Simulation summary

## Cd7SSe2Te4 (space group Cm), +0.8% biaxial strain in the (001) plane
SevenNet-0 (machine-learned potential) results
volume: 33.0 Å³ per atom

## BN (space group Fmm2), +1.2% uniaxial strain along [100]
GFN1-xTB (tight binding) results
theoretical band gap: 3.76 eV
experimental value: unstrained BN (phase not stated): band gap 6.0 eV

## defect chalcopyrite HgAl2Te4, at 4 GPa
PBE results
directionally averaged hole effective mass (harmonic mean): 0.230 m_e

## KMgHBr2 (space group Pmmm)
HSE06@PBE results
theoretical band gap: 5.25 eV